Simulation summary

Crystal; Space group; Case; Theory; Remark; E_vac − EF [eV]
WGeSi(100) surface; Cmmm, #65; 9.3 Å film; PBE; -; 4.4
orthorhombic tungsten diphosphide(010) surface; -; 11.1 Å film; LDA; -; 5.1
NbSSe; -; sheet; PBEsol; doubtful; 5.9
L10 PtZn(110) surface; -; 6.1 Å film; revPBE; -; 4.6